Simulation summary

| Formula | Symmetry | System | Theory | Remark | Result |
|---|---|---|---|---|---|
| (110) orthorhombic Y₅Ge₄ surface | No. 64 | outermost layer half a plane of Y, subsurface Y and Ge | r²SCAN | - | work function Φ 3.1 eV |
| orthorhombic Ga₂SnSe₄ | No. 66 | Se vacancy defect, Wyckoff position 8l (0.23, 0.92, 0), growth limit with the lowest defect formation energy | r²SCAN+rVV10 with HSE06 band edges | further charges may be stable; The perfect crystal gains by a distortion that a defect or a carrier set off in another calculation, so it is probably unstable at 0 K, and these numbers are for the undistorted form | E_form (EF at midgap) 1.43 eV |
| (0001) rhombohedral Be₂(BO₃)F surface | No. 167 | outermost layer half a plane of F, subsurface Be | r²SCAN | - | filled surface-state level above Ev 1.22 eV; half the trace of the surface stress tensor (tensile positive) -0.4 N/m |
| tetragonal SrTiN₂ | No. 129 | Ti-on-Sr antisite defect, under the most favorable growth conditions for the defect | r²SCAN with HSE06 band edges | further charges may be stable | E_form (EF at midgap) 1.53 eV |